Relaxed structures from a DFT study of an adlayer of CHC on Al-terminated D023-ZrAl3(110)

They can include metastable forms and reference structures, such as a clean host or a free molecule. Learned potentials proposed many of the starting structures, and made any amorphous part.

A slab (Al66C12H6Zr18), relaxed in rev-vdW-DF2 with the first 48 atoms held:
102
Lattice="12.1265 0 0 -0.2084 12.1247 0 0 0 27.5" pbc="T T F"
Al 6.063 0 6
Al 0.993 1.01 6
Al 8.05 2.021 6
Al 2.979 3.031 6
Al 10.036 4.042 6
Al 4.966 5.052 6
Al -0.104 6.062 6
Al 6.952 7.073 6
Al 1.882 8.083 6
Al 8.938 9.094 6
Al 3.869 10.104 6
Al 10.925 11.114 6
Al 3.529 0.505 7.417
Zr 10.662 1.439 7.417
Zr 5.437 2.602 7.417
Al 0.444 3.537 7.417
Al 7.502 4.546 7.417
Zr 2.508 5.481 7.417
Zr 9.41 6.644 7.417
Al 4.416 7.579 7.417
Al 11.474 8.588 7.417
Zr 6.481 9.523 7.417
Zr 1.256 10.685 7.417
Al 8.389 11.62 7.417
Al 6.063 0 8.834
Al 0.993 1.01 8.834
Al 8.05 2.021 8.834
Al 2.979 3.031 8.834
Al 10.036 4.042 8.834
Al 4.966 5.052 8.834
Al -0.104 6.062 8.834
Al 6.952 7.073 8.834
Al 1.882 8.083 8.834
Al 8.938 9.094 8.834
Al 3.869 10.104 8.834
Al 10.925 11.114 8.834
Zr 3.451 0.581 10.25
Al 10.584 1.516 10.25
Al 5.515 2.525 10.25
Zr 0.522 3.46 10.25
Zr 7.423 4.623 10.25
Al 2.43 5.558 10.25
Al 9.488 6.567 10.25
Zr 4.495 7.502 10.25
Zr 11.396 8.665 10.25
Al 6.403 9.599 10.25
Al 1.334 10.608 10.25
Zr 8.467 11.543 10.25
Al 0.976 0.984 11.648
Al 3.853 10.144 11.606
Al 6.091 0.027 11.657
Al 8.067 2.038 11.668
Al 10.08 4.052 11.654
Al 4.955 5.011 11.657
Al -0.094 6.087 11.68
Al 1.93 8.102 11.676
Al 8.917 9.084 11.72
Al 2.927 2.985 11.789
Al 6.901 7.036 11.773
Al 10.869 11.077 11.759
Zr 10.671 1.461 13.028
Zr 2.523 5.506 13.037
Zr 6.425 9.556 13.033
Al 0.43 3.563 13.143
Zr 9.354 6.647 13.114
Zr 1.177 10.7 13.118
Al 8.377 11.641 13.125
Al 3.509 0.391 13.216
Zr 5.384 2.609 13.153
Al 7.509 4.417 13.211
Al 4.425 7.564 13.154
Al 11.459 8.462 13.208
Al 3.936 9.944 14.298
Al 0.962 1.133 14.43
Al 4.965 5.197 14.445
Al 8.16 1.865 14.472
Al 0.016 5.873 14.496
Al 8.879 9.18 14.607
C 4.694 1.03 14.736
C 8.697 5.098 14.693
C 0.486 9.16 14.709
Al 6.132 12.07 14.704
Al 10.308 3.985 14.777
Al 2.12 8.053 14.762
Al 2.691 3.178 14.872
Al 6.707 7.234 14.922
Al 10.601 11.262 14.899
C 9.976 2.117 15.224
C 1.841 6.176 15.225
C 6.974 9.18 15.241
C 10.936 1.082 15.411
C 4.328 2.178 15.427
C 2.796 5.13 15.408
C 8.373 6.26 15.382
C 6.025 10.218 15.414
C 0.143 10.309 15.41
H 5.189 10.04 16.144
H 11.717 1.26 16.2
H 3.574 5.296 16.202
H 8.898 6.515 16.317
H 0.678 10.556 16.343
H 4.84 2.431 16.371

A slab (Al66C12H6Zr18), relaxed in rev-vdW-DF2 with the first 48 atoms held:
102
Lattice="12.1265 0 0 -0.2084 12.1247 0 0 0 27.5" pbc="T T F"
Al 6.063 0 6
Al 0.993 1.01 6
Al 8.05 2.021 6
Al 2.979 3.031 6
Al 10.036 4.042 6
Al 4.966 5.052 6
Al -0.104 6.062 6
Al 6.952 7.073 6
Al 1.882 8.083 6
Al 8.938 9.094 6
Al 3.869 10.104 6
Al 10.925 11.114 6
Al 3.529 0.505 7.417
Zr 10.662 1.439 7.417
Zr 5.437 2.602 7.417
Al 0.444 3.537 7.417
Al 7.502 4.546 7.417
Zr 2.508 5.481 7.417
Zr 9.41 6.644 7.417
Al 4.416 7.579 7.417
Al 11.474 8.588 7.417
Zr 6.481 9.523 7.417
Zr 1.256 10.685 7.417
Al 8.389 11.62 7.417
Al 6.063 0 8.834
Al 0.993 1.01 8.834
Al 8.05 2.021 8.834
Al 2.979 3.031 8.834
Al 10.036 4.042 8.834
Al 4.966 5.052 8.834
Al -0.104 6.062 8.834
Al 6.952 7.073 8.834
Al 1.882 8.083 8.834
Al 8.938 9.094 8.834
Al 3.869 10.104 8.834
Al 10.925 11.114 8.834
Zr 3.451 0.581 10.25
Al 10.584 1.516 10.25
Al 5.515 2.525 10.25
Zr 0.522 3.46 10.25
Zr 7.423 4.623 10.25
Al 2.43 5.558 10.25
Al 9.488 6.567 10.25
Zr 4.495 7.502 10.25
Zr 11.396 8.665 10.25
Al 6.403 9.599 10.25
Al 1.334 10.608 10.25
Zr 8.467 11.543 10.25
Al 4.945 5.041 11.644
Al -0.101 6.08 11.632
Al 3.897 10.124 11.612
Al 6.091 0.024 11.67
Al 1.013 1.012 11.731
Al 8.056 2.055 11.686
Al 10.07 4.048 11.665
Al 1.889 8.101 11.667
Al 8.923 9.069 11.658
Al 2.938 3.018 11.75
Al 6.88 7.041 11.797
Al 10.88 11.052 11.802
Zr 2.504 5.518 13.026
Zr 6.487 9.564 13.049
Al 3.517 0.489 13.111
Zr 10.678 1.426 13.088
Zr 5.373 2.669 13.14
Zr 9.355 6.666 13.114
Zr 1.274 10.683 13.109
Al 8.351 11.655 13.149
Al 0.46 3.539 13.158
Al 7.489 4.467 13.23
Al 4.313 7.678 13.161
Al 11.496 8.514 13.256
Al 3.884 10.061 14.348
Al 4.932 5.253 14.421
Al -0.061 5.941 14.382
Al 9.003 9.268 14.431
Al 8.111 1.858 14.501
Al 0.97 1.021 14.726
C 4.596 1.12 14.689
Al 10.262 3.985 14.721
C 8.671 5.151 14.737
Al 1.706 8.256 14.735
Al 10.895 11.138 14.83
Al 6.019 12.118 14.788
Al 2.626 3.299 14.907
Al 6.667 7.267 14.889
C 1.731 6.319 15.136
C 9.961 2.099 15.179
C 5.67 10.242 15.234
C 0.751 11.159 15.301
C 10.957 1.078 15.371
C 4.246 2.254 15.421
C 2.69 5.303 15.425
C 8.324 6.296 15.439
C 6.609 9.208 15.469
C 1.744 10.184 15.532
H 3.431 5.49 16.24
H 7.398 9.406 16.237
H 2.553 10.44 16.246
H 11.416 1.022 16.377
H 4.78 2.47 16.362
H 8.857 6.544 16.373

A slab (Al66C16H8Zr18), relaxed in rev-vdW-DF2 with the first 48 atoms held:
108
Lattice="12.1265 0 0 -0.2084 12.1247 0 0 0 27.5" pbc="T T F"
Al 6.063 0 6
Al 0.993 1.01 6
Al 8.05 2.021 6
Al 2.979 3.031 6
Al 10.036 4.042 6
Al 4.966 5.052 6
Al -0.104 6.062 6
Al 6.952 7.073 6
Al 1.882 8.083 6
Al 8.938 9.094 6
Al 3.869 10.104 6
Al 10.925 11.114 6
Al 3.529 0.505 7.417
Zr 10.662 1.439 7.417
Zr 5.437 2.602 7.417
Al 0.444 3.537 7.417
Al 7.502 4.546 7.417
Zr 2.508 5.481 7.417
Zr 9.41 6.644 7.417
Al 4.416 7.579 7.417
Al 11.474 8.588 7.417
Zr 6.481 9.523 7.417
Zr 1.256 10.685 7.417
Al 8.389 11.62 7.417
Al 6.063 0 8.834
Al 0.993 1.01 8.834
Al 8.05 2.021 8.834
Al 2.979 3.031 8.834
Al 10.036 4.042 8.834
Al 4.966 5.052 8.834
Al -0.104 6.062 8.834
Al 6.952 7.073 8.834
Al 1.882 8.083 8.834
Al 8.938 9.094 8.834
Al 3.869 10.104 8.834
Al 10.925 11.114 8.834
Zr 3.451 0.581 10.25
Al 10.584 1.516 10.25
Al 5.515 2.525 10.25
Zr 0.522 3.46 10.25
Zr 7.423 4.623 10.25
Al 2.43 5.558 10.25
Al 9.488 6.567 10.25
Zr 4.495 7.502 10.25
Zr 11.396 8.665 10.25
Al 6.403 9.599 10.25
Al 1.334 10.608 10.25
Zr 8.467 11.543 10.25
Al 2.98 3.032 11.62
Al 8.949 9.104 11.649
Al 8.028 2.072 11.678
Al 9.989 4.056 11.678
Al 5.004 5.09 11.728
Al 12.016 6.054 11.707
Al 6.917 7.037 11.745
Al 1.933 8.062 11.678
Al 3.884 10.057 11.678
Al 5.847 12.118 11.707
Al 0.992 1.009 11.835
Al 10.931 11.12 11.879
Al 3.579 0.524 12.958
Al 0.462 3.587 12.958
Zr 5.387 2.642 13.085
Al 7.42 4.588 13.149
Zr 2.549 5.432 13.085
Zr 9.382 6.663 13.101
Al 4.46 7.498 13.149
Al 11.542 8.49 13.063
Zr 6.5 9.495 13.101
Al 8.29 11.687 13.064
Zr 10.675 1.515 13.325
Zr 1.332 10.699 13.325
Al 2.949 3 14.422
Al 8.959 9.114 14.436
C 11.489 3.458 14.634
C 3.26 11.547 14.634
C 8.894 0.67 14.675
Al 1.153 1.173 14.722
Al 9.589 4.179 14.724
C 0.517 8.904 14.675
Al 4.014 9.66 14.724
Al 7.762 2.264 14.759
Al 4.97 5.056 14.825
Al 2.13 7.8 14.759
Al 11.925 5.556 14.918
Al 6.939 7.059 14.87
Al 10.75 10.936 14.863
Al 5.35 12.019 14.918
C 5.907 1.856 15.22
C 1.754 5.939 15.22
C 10.017 6.042 15.228
C 5.869 10.119 15.228
C 4.909 2.895 15.337
C 2.81 4.958 15.337
C 11.914 2.372 15.441
C 9.06 7.097 15.365
C 6.941 9.18 15.365
C 2.167 11.953 15.441
C 9.932 0.333 15.528
C 0.162 9.936 15.527
H 4.351 2.92 16.294
H 2.845 4.401 16.294
H 9.144 7.716 16.284
H 7.558 9.276 16.284
H 10.032 0.836 16.5
H 11.523 2.286 16.466
H 0.663 10.045 16.5
H 2.087 11.561 16.466

A slab (Al66C16H8Zr18), relaxed in rev-vdW-DF2 with the first 48 atoms held:
108
Lattice="12.1265 0 0 -0.2084 12.1247 0 0 0 27.5" pbc="T T F"
Al 6.063 0 6
Al 0.993 1.01 6
Al 8.05 2.021 6
Al 2.979 3.031 6
Al 10.036 4.042 6
Al 4.966 5.052 6
Al -0.104 6.062 6
Al 6.952 7.073 6
Al 1.882 8.083 6
Al 8.938 9.094 6
Al 3.869 10.104 6
Al 10.925 11.114 6
Al 3.529 0.505 7.417
Zr 10.662 1.439 7.417
Zr 5.437 2.602 7.417
Al 0.444 3.537 7.417
Al 7.502 4.546 7.417
Zr 2.508 5.481 7.417
Zr 9.41 6.644 7.417
Al 4.416 7.579 7.417
Al 11.474 8.588 7.417
Zr 6.481 9.523 7.417
Zr 1.256 10.685 7.417
Al 8.389 11.62 7.417
Al 6.063 0 8.834
Al 0.993 1.01 8.834
Al 8.05 2.021 8.834
Al 2.979 3.031 8.834
Al 10.036 4.042 8.834
Al 4.966 5.052 8.834
Al -0.104 6.062 8.834
Al 6.952 7.073 8.834
Al 1.882 8.083 8.834
Al 8.938 9.094 8.834
Al 3.869 10.104 8.834
Al 10.925 11.114 8.834
Zr 3.451 0.581 10.25
Al 10.584 1.516 10.25
Al 5.515 2.525 10.25
Zr 0.522 3.46 10.25
Zr 7.423 4.623 10.25
Al 2.43 5.558 10.25
Al 9.488 6.567 10.25
Zr 4.495 7.502 10.25
Zr 11.396 8.665 10.25
Al 6.403 9.599 10.25
Al 1.334 10.608 10.25
Zr 8.467 11.543 10.25
Al 8.02 2.038 11.676
Al 2.965 3.016 11.684
Al 9.987 4.065 11.666
Al 4.988 5.09 11.684
Al 12.021 6.045 11.721
Al 6.921 7.054 11.718
Al 1.925 8.064 11.7
Al 8.958 9.118 11.658
Al 3.884 10.055 11.683
Al 5.86 12.106 11.695
Al 0.998 0.999 11.813
Al 10.943 11.128 11.795
Al 3.593 0.498 12.938
Al 0.504 3.52 12.99
Zr 5.4 2.661 13.074
Al 7.428 4.586 13.117
Zr 2.563 5.442 13.12
Zr 9.38 6.662 13.112
Al 11.525 8.516 13.058
Zr 6.517 9.509 13.127
Zr 10.625 1.554 13.194
Al 4.415 7.55 13.152
Al 8.349 11.734 13.201
Zr 1.322 10.693 13.296
Al 9.046 9.192 14.402
Al 7.897 2.069 14.514
Al 2.968 2.938 14.649
C 11.485 3.374 14.634
Al 9.599 4.128 14.644
Al 4.924 4.963 14.641
Al 10.707 11.196 14.597
C 3.273 11.525 14.608
Al 1.101 1.132 14.747
C 0.436 8.98 14.711
Al 4.016 9.621 14.834
Al 5.384 11.963 14.81
Al 11.941 5.44 14.941
Al 2.031 7.811 14.876
Al 7.13 7.215 14.962
C 6.011 1.756 15.094
C 1.729 5.886 15.229
C 10.063 5.995 15.223
C 5.005 2.793 15.323
C 5.89 10.101 15.274
C 11.756 2.217 15.431
C 2.793 4.891 15.37
C 9.184 7.12 15.388
C 7.026 9.236 15.407
C 0.006 10.077 15.447
C 2.177 11.929 15.415
C 5.832 5.901 16.104
H 9.409 7.794 16.243
H 7.736 9.488 16.233
H 11.198 2.058 16.367
H 4.895 3.166 16.356
H 3.296 4.874 16.356
H 2.092 11.512 16.432
H 0.41 10.265 16.451
C 6.409 6.537 17.001
H 6.81 6.996 17.887

A slab (Al66C20H10Zr18), relaxed in rev-vdW-DF2 with the first 48 atoms held:
114
Lattice="12.1265 0 0 -0.2084 12.1247 0 0 0 27.5" pbc="T T F"
Al 6.063 0 6
Al 0.993 1.01 6
Al 8.05 2.021 6
Al 2.979 3.031 6
Al 10.036 4.042 6
Al 4.966 5.052 6
Al -0.104 6.062 6
Al 6.952 7.073 6
Al 1.882 8.083 6
Al 8.938 9.094 6
Al 3.869 10.104 6
Al 10.925 11.114 6
Al 3.529 0.505 7.417
Zr 10.662 1.439 7.417
Zr 5.437 2.602 7.417
Al 0.444 3.537 7.417
Al 7.502 4.546 7.417
Zr 2.508 5.481 7.417
Zr 9.41 6.644 7.417
Al 4.416 7.579 7.417
Al 11.474 8.588 7.417
Zr 6.481 9.523 7.417
Zr 1.256 10.685 7.417
Al 8.389 11.62 7.417
Al 6.063 0 8.834
Al 0.993 1.01 8.834
Al 8.05 2.021 8.834
Al 2.979 3.031 8.834
Al 10.036 4.042 8.834
Al 4.966 5.052 8.834
Al -0.104 6.062 8.834
Al 6.952 7.073 8.834
Al 1.882 8.083 8.834
Al 8.938 9.094 8.834
Al 3.869 10.104 8.834
Al 10.925 11.114 8.834
Zr 3.451 0.581 10.25
Al 10.584 1.516 10.25
Al 5.515 2.525 10.25
Zr 0.522 3.46 10.25
Zr 7.423 4.623 10.25
Al 2.43 5.558 10.25
Al 9.488 6.567 10.25
Zr 4.495 7.502 10.25
Zr 11.396 8.665 10.25
Al 6.403 9.599 10.25
Al 1.334 10.608 10.25
Zr 8.467 11.543 10.25
Al 1.924 8.07 11.649
Al 8.93 9.074 11.605
Al 3.886 10.066 11.645
Al 8.028 2.078 11.683
Al 2.957 3.007 11.703
Al 9.99 4.053 11.683
Al 4.987 5.086 11.693
Al 12.017 6.047 11.704
Al 6.911 7.029 11.727
Al 5.845 12.122 11.703
Al 0.987 0.98 11.818
Al 10.928 11.092 11.885
Al 0.472 3.542 12.946
Al 3.613 0.497 12.951
Al 8.281 11.7 13.05
Zr 5.393 2.661 13.097
Al 7.46 4.551 13.135
Zr 2.549 5.455 13.116
Zr 9.384 6.657 13.103
Al 4.347 7.598 13.143
Al 11.573 8.467 13.068
Zr 6.508 9.472 13.127
Zr 10.66 1.503 13.283
Zr 1.379 10.666 13.329
Al 9.076 9.184 14.325
C 11.447 3.43 14.593
Al 4.874 4.98 14.623
C 3.287 11.527 14.636
C 8.893 0.675 14.661
Al 1.106 1.12 14.663
Al 2.915 2.94 14.658
C 0.543 8.9 14.684
Al 7.76 2.271 14.836
Al 9.548 4.185 14.809
Al 11.877 5.487 14.833
Al 4.127 9.71 14.795
Al 10.809 10.986 14.834
Al 5.386 12.082 14.85
Al 7.164 7.281 14.992
Al 2.027 7.689 14.994
C 5.897 1.852 15.241
C 1.645 5.79 15.191
C 10.035 6.053 15.242
C 6.012 10.268 15.199
C 11.907 2.357 15.404
C 4.872 2.858 15.353
C 2.721 4.841 15.38
C 9.188 7.196 15.39
C 7.09 9.342 15.384
C 2.188 11.976 15.419
C 9.934 0.337 15.512
C 0.187 9.952 15.519
C 5.877 5.89 16.041
H 9.5 7.935 16.166
H 7.803 9.575 16.207
H 4.777 3.34 16.344
H 3.265 4.918 16.343
H 11.535 2.274 16.437
C 3.219 8.506 16.354
H 10.035 0.845 16.482
H 0.682 10.065 16.494
H 2.094 11.618 16.456
C 6.567 6.405 16.939
C 4 9.128 17.083
H 7.057 6.705 17.849
H 4.646 9.617 17.789

A slab (Al66C20H10Zr18), relaxed in rev-vdW-DF2 with the first 48 atoms held:
114
Lattice="12.1265 0 0 -0.2084 12.1247 0 0 0 27.5" pbc="T T F"
Al 6.063 0 6
Al 0.993 1.01 6
Al 8.05 2.021 6
Al 2.979 3.031 6
Al 10.036 4.042 6
Al 4.966 5.052 6
Al -0.104 6.062 6
Al 6.952 7.073 6
Al 1.882 8.083 6
Al 8.938 9.094 6
Al 3.869 10.104 6
Al 10.925 11.114 6
Al 3.529 0.505 7.417
Zr 10.662 1.439 7.417
Zr 5.437 2.602 7.417
Al 0.444 3.537 7.417
Al 7.502 4.546 7.417
Zr 2.508 5.481 7.417
Zr 9.41 6.644 7.417
Al 4.416 7.579 7.417
Al 11.474 8.588 7.417
Zr 6.481 9.523 7.417
Zr 1.256 10.685 7.417
Al 8.389 11.62 7.417
Al 6.063 0 8.834
Al 0.993 1.01 8.834
Al 8.05 2.021 8.834
Al 2.979 3.031 8.834
Al 10.036 4.042 8.834
Al 4.966 5.052 8.834
Al -0.104 6.062 8.834
Al 6.952 7.073 8.834
Al 1.882 8.083 8.834
Al 8.938 9.094 8.834
Al 3.869 10.104 8.834
Al 10.925 11.114 8.834
Zr 3.451 0.581 10.25
Al 10.584 1.516 10.25
Al 5.515 2.525 10.25
Zr 0.522 3.46 10.25
Zr 7.423 4.623 10.25
Al 2.43 5.558 10.25
Al 9.488 6.567 10.25
Zr 4.495 7.502 10.25
Zr 11.396 8.665 10.25
Al 6.403 9.599 10.25
Al 1.334 10.608 10.25
Zr 8.467 11.543 10.25
Al 8.038 2.063 11.649
Al 10.005 4.05 11.641
Al 1.922 8.071 11.642
Al 8.937 9.092 11.638
Al 3.876 10.072 11.646
Al 2.965 3.016 11.701
Al 4.992 5.08 11.694
Al 12.021 6.052 11.704
Al 5.845 12.122 11.701
Al 0.978 0.998 11.826
Al 6.896 7.016 11.785
Al 10.925 11.111 11.887
Al 3.581 0.523 12.946
Al 0.452 3.586 12.952
Zr 5.412 2.655 13.112
Al 7.51 4.496 13.124
Zr 2.56 5.451 13.108
Zr 9.389 6.66 13.111
Al 4.358 7.591 13.13
Al 11.566 8.485 13.062
Zr 6.493 9.499 13.114
Al 8.285 11.698 13.054
Zr 10.646 1.534 13.318
Zr 1.355 10.682 13.312
Al 8.984 9.139 14.408
C 11.44 3.454 14.614
Al 5.047 5.127 14.581
C 3.258 11.519 14.606
C 8.902 0.671 14.67
Al 1.135 1.163 14.68
Al 2.958 3.007 14.681
C 0.556 8.91 14.673
Al 9.599 4.243 14.773
Al 11.912 5.535 14.823
Al 4.07 9.692 14.809
Al 10.777 10.947 14.841
Al 5.326 12.01 14.839
Al 6.97 7.091 14.86
Al 2.058 7.709 14.895
Al 7.69 2.157 14.954
C 5.803 1.782 15.191
C 1.673 5.828 15.207
C 10.094 6.132 15.192
C 5.957 10.198 15.189
C 11.912 2.373 15.414
C 4.867 2.86 15.374
C 2.761 4.904 15.376
C 9.093 7.148 15.356
C 6.988 9.22 15.36
C 2.17 11.966 15.411
C 9.952 0.332 15.513
C 0.185 9.952 15.513
H 4.922 3.42 16.332
H 3.356 4.979 16.314
H 9.157 7.759 16.28
H 7.577 9.284 16.297
H 11.541 2.278 16.446
C 8.434 3.353 16.354
C 3.365 8.674 16.352
H 2.089 11.594 16.444
H 10.049 0.825 16.491
H 0.677 10.066 16.49
C 8.941 4.188 17.109
C 2.861 7.868 17.14
H 9.342 4.89 17.815
H 2.463 7.212 17.893

A slab (Al66C20H10Zr18), relaxed in rev-vdW-DF2 with the first 48 atoms held:
114
Lattice="12.1265 0 0 -0.2084 12.1247 0 0 0 27.5" pbc="T T F"
Al 6.063 0 6
Al 0.993 1.01 6
Al 8.05 2.021 6
Al 2.979 3.031 6
Al 10.036 4.042 6
Al 4.966 5.052 6
Al -0.104 6.062 6
Al 6.952 7.073 6
Al 1.882 8.083 6
Al 8.938 9.094 6
Al 3.869 10.104 6
Al 10.925 11.114 6
Al 3.529 0.505 7.417
Zr 10.662 1.439 7.417
Zr 5.437 2.602 7.417
Al 0.444 3.537 7.417
Al 7.502 4.546 7.417
Zr 2.508 5.481 7.417
Zr 9.41 6.644 7.417
Al 4.416 7.579 7.417
Al 11.474 8.588 7.417
Zr 6.481 9.523 7.417
Zr 1.256 10.685 7.417
Al 8.389 11.62 7.417
Al 6.063 0 8.834
Al 0.993 1.01 8.834
Al 8.05 2.021 8.834
Al 2.979 3.031 8.834
Al 10.036 4.042 8.834
Al 4.966 5.052 8.834
Al -0.104 6.062 8.834
Al 6.952 7.073 8.834
Al 1.882 8.083 8.834
Al 8.938 9.094 8.834
Al 3.869 10.104 8.834
Al 10.925 11.114 8.834
Zr 3.451 0.581 10.25
Al 10.584 1.516 10.25
Al 5.515 2.525 10.25
Zr 0.522 3.46 10.25
Zr 7.423 4.623 10.25
Al 2.43 5.558 10.25
Al 9.488 6.567 10.25
Zr 4.495 7.502 10.25
Zr 11.396 8.665 10.25
Al 6.403 9.599 10.25
Al 1.334 10.608 10.25
Zr 8.467 11.543 10.25
Al 8.037 2.061 11.641
Al 8.92 9.085 11.606
Al 2.957 3.011 11.699
Al 9.997 4.059 11.65
Al 5.003 5.077 11.693
Al 12.02 6.055 11.701
Al 6.912 7.033 11.728
Al 1.94 8.065 11.684
Al 3.882 10.061 11.684
Al 5.842 12.121 11.708
Al 0.965 1.006 11.818
Al 10.902 11.119 11.884
Al 3.534 0.54 12.949
Al 0.439 3.626 12.95
Al 11.557 8.486 13.048
Zr 5.41 2.652 13.11
Al 7.531 4.479 13.144
Zr 2.572 5.443 13.098
Zr 9.365 6.672 13.13
Al 4.425 7.539 13.135
Zr 6.497 9.5 13.103
Al 8.271 11.72 13.071
Zr 10.648 1.565 13.324
Zr 1.32 10.689 13.283
Al 9.026 9.235 14.328
C 11.476 3.489 14.632
Al 4.895 4.97 14.624
C 3.233 11.507 14.592
C 8.891 0.718 14.683
Al 1.103 1.126 14.669
Al 2.891 2.968 14.656
C 0.518 8.911 14.663
Al 9.648 4.297 14.846
Al 2.133 7.804 14.832
Al 4.019 9.62 14.806
Al 10.793 11.005 14.836
Al 5.285 11.968 14.827
Al 7.645 2.181 14.918
Al 11.987 5.592 14.863
Al 7.156 7.282 14.979
C 5.76 1.74 15.193
C 1.752 5.934 15.236
C 10.159 6.192 15.202
C 5.879 10.137 15.244
C 11.939 2.399 15.421
C 4.791 2.798 15.379
C 2.779 4.927 15.351
C 9.222 7.257 15.383
C 7.032 9.303 15.388
C 2.155 11.947 15.407
C 9.944 0.371 15.518
C 0.16 9.946 15.512
C 5.83 5.942 16.047
H 9.427 7.957 16.223
H 7.763 9.616 16.172
H 4.863 3.361 16.333
C 8.611 3.534 16.348
H 3.251 4.833 16.347
H 2.08 11.57 16.439
H 10.053 0.871 16.492
H 11.581 2.304 16.458
H 0.665 10.056 16.483
C 6.404 6.588 16.943
C 7.819 2.975 17.116
H 7.179 2.547 17.866
H 6.779 7.024 17.853

A slab (Al66C20H10Zr18), relaxed in rev-vdW-DF2 with the first 48 atoms held:
114
Lattice="12.1265 0 0 -0.2084 12.1247 0 0 0 27.5" pbc="T T F"
Al 6.063 0 6
Al 0.993 1.01 6
Al 8.05 2.021 6
Al 2.979 3.031 6
Al 10.036 4.042 6
Al 4.966 5.052 6
Al -0.104 6.062 6
Al 6.952 7.073 6
Al 1.882 8.083 6
Al 8.938 9.094 6
Al 3.869 10.104 6
Al 10.925 11.114 6
Al 3.529 0.505 7.417
Zr 10.662 1.439 7.417
Zr 5.437 2.602 7.417
Al 0.444 3.537 7.417
Al 7.502 4.546 7.417
Zr 2.508 5.481 7.417
Zr 9.41 6.644 7.417
Al 4.416 7.579 7.417
Al 11.474 8.588 7.417
Zr 6.481 9.523 7.417
Zr 1.256 10.685 7.417
Al 8.389 11.62 7.417
Al 6.063 0 8.834
Al 0.993 1.01 8.834
Al 8.05 2.021 8.834
Al 2.979 3.031 8.834
Al 10.036 4.042 8.834
Al 4.966 5.052 8.834
Al -0.104 6.062 8.834
Al 6.952 7.073 8.834
Al 1.882 8.083 8.834
Al 8.938 9.094 8.834
Al 3.869 10.104 8.834
Al 10.925 11.114 8.834
Zr 3.451 0.581 10.25
Al 10.584 1.516 10.25
Al 5.515 2.525 10.25
Zr 0.522 3.46 10.25
Zr 7.423 4.623 10.25
Al 2.43 5.558 10.25
Al 9.488 6.567 10.25
Zr 4.495 7.502 10.25
Zr 11.396 8.665 10.25
Al 6.403 9.599 10.25
Al 1.334 10.608 10.25
Zr 8.467 11.543 10.25
Al 8.037 2.063 11.649
Al 10.004 4.049 11.642
Al 1.924 8.071 11.649
Al 8.936 9.091 11.635
Al 3.877 10.072 11.642
Al 2.963 3.014 11.704
Al 4.99 5.077 11.695
Al 12.02 6.052 11.701
Al 5.845 12.122 11.701
Al 0.979 0.996 11.827
Al 6.895 7.015 11.783
Al 10.923 11.113 11.887
Al 3.58 0.511 12.95
Al 0.45 3.588 12.95
Zr 5.408 2.651 13.113
Al 7.505 4.495 13.127
Zr 2.557 5.453 13.113
Zr 9.386 6.657 13.109
Al 4.365 7.581 13.127
Al 11.554 8.485 13.056
Zr 6.494 9.499 13.109
Al 8.285 11.698 13.056
Zr 10.647 1.535 13.318
Zr 1.352 10.672 13.318
Al 8.984 9.14 14.401
C 11.444 3.454 14.616
Al 5.04 5.128 14.586
C 3.256 11.502 14.615
C 8.898 0.679 14.669
Al 1.14 1.16 14.676
Al 2.958 3.009 14.684
C 0.525 8.909 14.669
Al 9.601 4.241 14.768
Al 11.915 5.532 14.833
Al 4.075 9.673 14.768
Al 10.768 10.955 14.843
Al 5.326 12.008 14.832
Al 6.971 7.092 14.864
Al 7.684 2.162 14.956
Al 2.03 7.721 14.956
C 5.799 1.778 15.197
C 1.678 5.829 15.197
C 10.095 6.131 15.189
C 5.956 10.199 15.189
C 11.917 2.371 15.412
C 4.865 2.856 15.378
C 2.772 4.913 15.378
C 9.097 7.148 15.355
C 6.99 9.219 15.355
C 2.165 11.957 15.412
C 9.947 0.341 15.515
C 0.17 9.952 15.514
H 4.925 3.424 16.331
H 3.339 4.983 16.331
H 9.169 7.763 16.276
H 7.604 9.301 16.276
H 11.55 2.275 16.445
C 8.436 3.355 16.354
C 3.207 8.494 16.354
H 2.076 11.587 16.444
H 10.044 0.837 16.491
H 0.664 10.057 16.491
C 8.96 4.181 17.106
C 4.021 9.037 17.108
H 9.378 4.875 17.811
H 4.705 9.471 17.813
